DFT results

monoclinic LaMo₃N₅ (Pm); DFT (r2SCAN); volume 12.3 Å³ per atom
orthorhombic BaMnSbSe₄ (Pnnm); DFT (r2SCAN); density 4.60 g/cm³; energy above competing phases 54 meV/atom; cohesive energy 3.61 eV/atom
tetragonal La₂WO₅ (P4/nmm); DFT (r2SCAN) (remark: without spin-orbit coupling); calculated band gap 0.09 eV
rhombohedral LaTi₁₅O₂₄ (R-3); r2SCAN+U; volume 11.4 Å³ per atom
MnTcO3 (Pnma); r2SCAN+U; density 6.21 g/cm³; energy above competing phases 11 meV/atom
tetragonal BaB₂C₂ (I4/mcm); r2SCAN+rVV10; energy of formation -0.32 eV per atom
tetragonal MnInAlSe₄ (I-4); r2SCAN+rVV10; shear modulus 18 GPa; Young's modulus 45 GPa
monoclinic V₂MoO₅ (C2/c); r2SCAN+U; density 5.43 g/cm³; energy above competing phases 21 meV/atom; states at Fermi level 0.13 per eV per atom
TeO3 (R-3c); DFT (r2SCAN); bulk modulus 112 GPa
FeIr2Be (Fm-3m); DFT (r2SCAN); energy of formation -0.37 eV per atom
tetragonal TiCrMnC (P4/nmm); DFT (r2SCAN); largest atomic moment 3.31 μB; magnetisation 0.00 T; size of the spin polarisation at Fermi level 0.00 %
Nb2InSn (P21); the learned potential PET-MAD, at its own relaxed structure and not DFT's; volume in a learned potential, at its own relaxed structure 20.46 Å³ per atom; formation energy in a learned potential, at its own relaxed structures 0.019 eV per atom; energy above rivals in a learned potential, at its own relaxed structures 198 meV per atom
Na7VO6 (P213), (110) surface; DFT (r2SCAN); ionization potential 3.29 eV
Mn3Fe4Pd (P4mm), (100) surface; DFT (r2SCAN); surface energy 1.90 J/m²
monoclinic Ni₃Pd₆Te (C2/m); DFT (r2SCAN); net moment 0.00 μB per atom
marcasite-type osmium diphosphide (Pnnm), reaction: uptake_O2; the RPA on a reaction (on r2SCAN's orbitals); energy given off on taking up O2 by the RPA 5.18 eV per molecule